Simulation summary

We ran HSE06 ΔSCF on r²SCAN+rVV10 geometries on an F atom (bonded to C; F-C 1.34 Å; one of 3 alike) of intact adsorbed hexafluoroacetylacetone (enol) on hydroxylated (001) face of monoclinic-phase HfO2 bearing 7.6 bridging OH groups per square nanometer (θ = 0.95 nm⁻²) (remark: not checked against measurements; at best metastable, as a reacted form is lower) and found that its core-level F 1s binding-energy shift (relative to F bonded to C in gaseous Hhfac, a mean over 3 such atoms) is -1.38 eV.
We ran RPBE ΔSCF on r²SCAN+rVV10 geometries on an F atom (bonded to S, and to Ni of the surface) of intact adsorbed SF4 on clean NiSi(010) surface (indexed in Pnma with b as the shortest axis) (θ = 0.89 nm⁻²) (remark: not checked against measurements; the thin slab distorts; the surface is metastable, as it has a lower form; at best metastable, as a reacted form is lower) and found that its core-level F 1s binding-energy shift (relative to F bonded to S in gaseous SF4, 1.66 Å from its heavy neighbour, after adding the adsorbate-free surface's work function) is -4.26 eV.
We ran PBEsol ΔSCF on r²SCAN+rVV10 geometries on an F atom (in F4S, which has no bond to the surface; bonded to S; F-S 1.55 Å; one of 2 alike) of reacted SF6 (split into F4S (with no bond to the surface) and 2 × F (on Si)) on Si(100)-(2×1), with one F on each dimer atom (coverage 0.85 per nm²) (remark: not checked against measurements; other products may be lower; less sure, as electrons probably drifted into a level that the hole pulls down) and found that its core-level F 1s binding-energy shift (relative to F bonded to S in gaseous SF6) is -0.68 eV.
We ran PBEsol ΔSCF on r²SCAN geometries on the F_{C}-Sc_{Si} associate in 4H-CSi (P63mc) (4H polytype, charge +2, on the C site with 4 Si at 1.88 to 1.90 Å and the Si site with 4 C at 1.88 to 1.89 Å, atom: F with 3 Si at 1.87 to 2.35 Å and 1 Sc at 2.09 Å, part of the defect) (remark: such values missed their lab check, which had only other elements) and found that its core-level F 1s binding-energy shift (relative to F on C's site at charge +1) is 0.92 eV.
We ran r²SCAN ΔSCF on Ga on Zr's site next to interstitial F in monoclinic ZrO2 (P21/c) (charge -2, on the O site with 3 Zr at 2.05 to 2.16 Å, atom: F with 3 Zr at 2.17 to 2.46 Å, 7 O at 2.38 to 2.80 Å and 1 Ga at 2.69 Å, part of the defect) (remark: such values missed their lab check, which had only other elements) and found that its core-level F 1s binding-energy shift (relative to F on O's site at charge +1) is -1.83 eV, its initial-state part of the F 1s shift (relative to F on O's site at charge +1) is -1.68 eV and its final-state (screening) part of the F 1s shift (relative to F on O's site at charge +1) is -0.15 eV.
We ran r²SCAN ΔSCF on r²SCAN+rVV10 geometries on an F atom (in FS; bonded to S) of reacted SF4 (split into FS (on Ti) and 3 × F (on Ti)) on bare TiN (100) substrate (θ = 0.86 nm⁻²) (remark: not checked against measurements; other products may be lower) and found that its core-level F 1s binding-energy shift (relative to F bonded to S in gaseous SF4, a mean over 4 such atoms, after adding the adsorbate-free surface's work function) is -6.58 eV, its initial-state part of the F 1s shift (relative to F bonded to S in gaseous SF4, a mean over 4 such atoms, after adding the adsorbate-free surface's work function) is -3.30 eV and its final-state (screening) part of the F 1s shift (relative to F bonded to S in gaseous SF4, a mean over 4 such atoms, after adding the adsorbate-free surface's work function) is -3.28 eV.
When an F atom (bonded to P; F-P 1.58 Å; one of 2 alike) of gaseous phosphorus pentafluoride (PF5) (isolated, in vacuum) is calculated with CCSD(T) with a fixed core hole on r²SCAN+rVV10 geometries, the core-level F 1s binding-energy shift (relative to F bonded to H in gaseous HF) is -0.08 eV.
We ran HSE06 ΔSCF on r²SCAN+rVV10 geometries on an F atom (bonded to Cl) of intact adsorbed ClF3 on hydroxylated (0001) surface of wurtzite ZnO with 5.6 bridging OH groups per nm² (θ = 0.92 nm⁻²) (remark: not checked against measurements; the slab has an unscreened polarization field; partly dissociated, with a bond stretched by over 18%; at best metastable, as a reacted form is lower; a bond of the surface opens; less sure, as electrons probably drifted into a level that the hole pulls down) and found that its core-level F 1s binding-energy shift (relative to F bonded to Cl in gaseous ClF3, 1.71 Å from its heavy neighbour) is -3.73 eV.
When an F atom (bonded to Ga of the surface) of reacted hexafluorobutadiene (split into F (on Ga) and C4F5 (on Ga and O)) on clean β-Ga2O3(010) surface (θ = 0.73 nm⁻²) is calculated with r²SCAN ΔSCF on r²SCAN+rVV10 geometries (remark: not checked against measurements; the surface is metastable, as it has a lower form; other products may be lower), the core-level F 1s binding-energy shift (relative to F bonded to C in gaseous C4F6, F-C 1.31 Å) is -4.90 eV, the initial-state part of the F 1s shift (relative to F bonded to C in gaseous C4F6, F-C 1.31 Å) is -3.20 eV and the final-state (screening) part of the F 1s shift (relative to F bonded to C in gaseous C4F6, F-C 1.31 Å) is -1.70 eV.
When an F atom (in C4F5; bonded to C, and to Mg of the surface; one of 2 alike) of reacted hexafluorobutadiene (split into C4F5 (on Mg and O) and F (on Mg)) on bare MgO (100) substrate (θ = 0.71 nm⁻²) is calculated with PBEsol ΔSCF on r²SCAN+rVV10 geometries (remark: not checked against measurements; other products may be lower), the core-level F 1s binding-energy shift (relative to F bonded to C in gaseous C4F6, F-C 1.35 Å) is -2.28 eV.
We ran PBEsol ΔSCF on r²SCAN+rVV10 geometries on an F atom (bonded to Si of the surface) of reacted hexafluorobutadiene (split into C4F5 (on N) and F (on Si)) on amorphous Si3N4 with NH2 and NH surface densities of 4.3 and 4.3 nm⁻², respectively (θ = 0.86 nm⁻²) (remark: not checked against measurements; one small patch, and a learned potential made the glass; the surface is metastable, as it has a lower form; other products may be lower) and found that its core-level F 1s binding-energy shift (relative to F bonded to C in gaseous C4F6, F-C 1.31 Å) is -5.10 eV.
We ran PBEsol ΔSCF on r²SCAN geometries on the Zr_{In}-F_{i} associate in bixbyite In2O3 (charge 0, on the In site with 6 O at 2.13 to 2.23 Å, atom: F with 1 Zr at 2.12 Å, 3 In at 2.21 to 2.73 Å and 6 O at 2.36 to 2.68 Å, part of the defect) (remark: such values missed their lab check, which had only other elements) and found that its core-level F 1s binding-energy shift (relative to F on O's site at charge +1) is -1.09 eV.